{"formula": "Cu2La5Ge", "sg": "I4/mcm", "xc": "r2SCAN", "elastic constant (C11) [GPa]": 69.0, "elastic constant (C12) [GPa]": 39.8, "elastic constant (C13) [GPa]": 32.0, "elastic constant (C33) [GPa]": 60.1, "elastic constant (C44) [GPa]": 16.4, "elastic constant (C66) [GPa]": 16.4}
{"formula": "Li3Nd2B3O9", "sg": "P21/c", "xc": "r2SCAN", "elastic constant (C46) [GPa]": -4.3}
{"formula": "PbBa3O4", "sg": "C2/m", "xc": "r2SCAN", "elastic constant (C44) [GPa]": 26.6, "elastic constant (C55) [GPa]": 23.9, "elastic constant (C66) [GPa]": 28.2, "elastic constant (C15) [GPa]": 5.3, "elastic constant (C25) [GPa]": 3.8, "elastic constant (C35) [GPa]": 2.7}
{"formula": "vlodavetsite (Ca2Al(SO4)2ClF2·4H2O)", "xc": "r2SCAN", "elastic constant (C11) [GPa]": 90.9, "elastic constant (C12) [GPa]": 5.4, "elastic constant (C13) [GPa]": 24.3, "elastic constant (C33) [GPa]": 146, "elastic constant (C44) [GPa]": 16.8, "elastic constant (C66) [GPa]": 15.6}
{"formula": "V3MgO6", "sg": "P1", "xc": "r²SCAN+U", "elastic constant (C11) [GPa]": 232, "elastic constant (C12) [GPa]": 71.7, "elastic constant (C13) [GPa]": 94.1, "elastic constant (C22) [GPa]": 188, "elastic constant (C23) [GPa]": 86.2, "elastic constant (C33) [GPa]": 284}
{"formula": "TiW", "sg": "P21/m", "xc": "r2SCAN", "elastic constant (C46) [GPa]": 0.0}
{"formula": "Al4RuCaSi2", "sg": "P4/mmm", "xc": "r2SCAN", "elastic constant (C11) [GPa]": 168, "elastic constant (C12) [GPa]": 49.0, "elastic constant (C13) [GPa]": 70.6, "elastic constant (C33) [GPa]": 161, "elastic constant (C44) [GPa]": 62.5, "elastic constant (C66) [GPa]": 58.6}
{"formula": "HfPd2F8", "sg": "C2/m", "xc": "r2SCAN", "elastic constant (C11) [GPa]": 98.9, "elastic constant (C12) [GPa]": 28.3, "elastic constant (C13) [GPa]": 31.9, "elastic constant (C22) [GPa]": 191, "elastic constant (C23) [GPa]": 39.2, "elastic constant (C33) [GPa]": 138}
{"formula": "Zn2Ir2SrB", "sg": "P4/mmm", "xc": "r2SCAN", "elastic constant (C11) [GPa]": 346, "elastic constant (C12) [GPa]": 82.1, "elastic constant (C13) [GPa]": 48.0, "elastic constant (C33) [GPa]": 186, "elastic constant (C44) [GPa]": 58.9, "elastic constant (C66) [GPa]": 86.1}
{"formula": "Ir2Ag3LiO6", "sg": "C2/m", "xc": "r2SCAN", "elastic constant (C11) [GPa]": 125, "elastic constant (C12) [GPa]": 77.3, "elastic constant (C13) [GPa]": 96.6, "elastic constant (C22) [GPa]": 116, "elastic constant (C23) [GPa]": 87.8, "elastic constant (C33) [GPa]": 307}
{"formula": "AgBi6O20As4", "sg": "P-1", "xc": "r2SCAN", "elastic constant (C11) [GPa]": 112, "elastic constant (C12) [GPa]": 27.3, "elastic constant (C13) [GPa]": 40.7, "elastic constant (C22) [GPa]": 127, "elastic constant (C23) [GPa]": 48.9, "elastic constant (C33) [GPa]": 78.7}
{"formula": "V8Au", "sg": "I4/mmm", "xc": "r2SCAN", "elastic constant (C11) [GPa]": 286, "elastic constant (C12) [GPa]": 159, "elastic constant (C13) [GPa]": 152, "elastic constant (C33) [GPa]": 287, "elastic constant (C44) [GPa]": 64.8, "elastic constant (C66) [GPa]": 64.9}
{"formula": "C10H11FINO2", "sg": "P-1", "xc": "r²SCAN+rVV10", "elastic constant (C11) [GPa]": 25.6, "elastic constant (C12) [GPa]": 8.0, "elastic constant (C13) [GPa]": 7.4, "elastic constant (C22) [GPa]": 15.6, "elastic constant (C23) [GPa]": 7.5, "elastic constant (C33) [GPa]": 24.1}
{"formula": "TiCl3", "sg": "C2/c", "xc": "r²SCAN+U+rVV10", "elastic constant (C46) [GPa]": -1.4}
{"formula": "half-Heusler SnRhTa", "xc": "r2SCAN", "elastic constant (C11) [GPa]": 273, "elastic constant (C12) [GPa]": 135, "elastic constant (C44) [GPa]": 81.8}
{"formula": "Ti6BaO12", "sg": "P-1", "xc": "r²SCAN+U", "elastic constant (C45) [GPa]": 20.4, "elastic constant (C46) [GPa]": -8.0, "elastic constant (C56) [GPa]": 8.9}
{"formula": "C5H16NO5P", "sg": "P-1", "xc": "r²SCAN+rVV10", "elastic constant (C44) [GPa]": 8.8, "elastic constant (C55) [GPa]": 4.2, "elastic constant (C66) [GPa]": 3.5, "elastic constant (C14) [GPa]": 1.3, "elastic constant (C15) [GPa]": 0.4, "elastic constant (C16) [GPa]": -0.7}
{"formula": "C16H8Cl2N6NiO4", "sg": "P-1", "xc": "r²SCAN+rVV10", "elastic constant (C24) [GPa]": -1.7, "elastic constant (C25) [GPa]": 0.0, "elastic constant (C26) [GPa]": -9.5, "elastic constant (C34) [GPa]": -0.4, "elastic constant (C35) [GPa]": -26.0, "elastic constant (C36) [GPa]": -7.1}
{"formula": "AlIn2Ir2NiZr3", "sg": "Amm2", "xc": "r2SCAN", "elastic constant (C44) [GPa]": 73.5, "elastic constant (C55) [GPa]": 98.0, "elastic constant (C66) [GPa]": 89.8}
{"formula": "Ba3Zn4Ga2", "sg": "C2/m", "xc": "r2SCAN", "elastic constant (C46) [GPa]": -0.6}
{"formula": "AuIrSr3", "sg": "C2/m", "xc": "r2SCAN", "elastic constant (C11) [GPa]": 37.5, "elastic constant (C12) [GPa]": 17.3, "elastic constant (C13) [GPa]": 12.5, "elastic constant (C22) [GPa]": 72.0, "elastic constant (C23) [GPa]": 23.8, "elastic constant (C33) [GPa]": 55.2}
{"formula": "FeMoAs", "sg": "Pnma", "xc": "r2SCAN", "elastic constant (C11) [GPa]": 286, "elastic constant (C12) [GPa]": 155, "elastic constant (C13) [GPa]": 114, "elastic constant (C22) [GPa]": 228, "elastic constant (C23) [GPa]": 106, "elastic constant (C33) [GPa]": 333}
{"formula": "SrLu2O4 (strontium lutetium oxide)", "sg": "Cmcm", "xc": "r2SCAN", "elastic constant (C44) [GPa]": 88.4, "elastic constant (C55) [GPa]": 46.0, "elastic constant (C66) [GPa]": 78.8}
{"formula": "Pd3NiSe8", "sg": "C2/m", "xc": "r²SCAN+rVV10", "elastic constant (C46) [GPa]": -11.7}